Simulation summary

LaPt₁₀Bi in Pmmm, orthorhombic by r²SCAN => electron occupation of the 6s subshell per bismuth atom 2.0, centroid of the occupied Bi 6s PDOS (EF = 0) -11.18 eV, electron occupation of the 6p subshell per bismuth atom 2.6, centroid of the occupied Bi 6p PDOS (EF = 0) -4.40 eV
MgTaB4 in P6/mmm by r²SCAN => imaginary part of the interband dielectric function at 0.5 eV 0.28, imaginary part of the interband dielectric function at 0.75 eV 2.1, imaginary part of the interband dielectric function at 1 eV 4.8, imaginary part of the interband dielectric function at 1.25 eV 9.5, imaginary part of the interband dielectric function at 1.5 eV 15, imaginary part of the interband dielectric function at 2 eV 19